First-principles data

| Crystal | Case | Theory | Remark | Result |
|---|---|---|---|---|
| In-Ga-O in the amorphous phase (In:Ga at. ratio 2:1) | In atom (bonded to 6 O at 2.11 to 2.32 Å), undefected host, quenched structure no. 2 | r2SCAN with semicore states | such values missed their lab check, which had only other elements; a learned potential made the glass | ¹¹⁵In C_Q -180 MHz |
| ZnEt2 adsorbed on fluorinated bixbyite In2O3(111), with 3.4 bridging F per nm² | coverage 0.56 per nm², reacted: split into ZnC2H5 (on F and O) and C2H5 (on O), 1 Zn-C bond opened | RPBE-D3//r2SCAN+rVV10 | not checked against measurements; electrons probably enter the slab's conduction band, so it's sensitive to the cell and method; other products may be lower | reactive chemisorption energy, gas-phase reference (negative = exothermic) -1.45 eV |
| In-Zn-O in the amorphous phase (In:Zn at. ratio 1:1) | In atom (bonded to 6 O; 3.87 Å from the defect) at an O vacancy (charge +2; the missing O was bonded to 2 In and 1 Zn; nearest metals In at 2.0 Å, In at 2.1 Å, Zn at 2.8 Å, Zn at 3.3 Å and Zn at 3.5 Å) | r2SCAN | such values missed their lab check, which had only other elements; a learned potential made the glass | ¹¹⁵In C_Q -151 MHz; asymmetry parameter η of the electric field gradient tensor 0.75 |
| gas-phase reaction between HfCl4 and atomic H yielding HfCl3 and HCl by abstraction | - | CCSD(T)//ωB97X-D3(BJ) | the same calculation in ωB97M-V missed its lab check on transition metals' reaction enthalpies; strong spin-orbit coupling is left out | 298 K reaction enthalpy 70.1 kJ mol⁻¹ |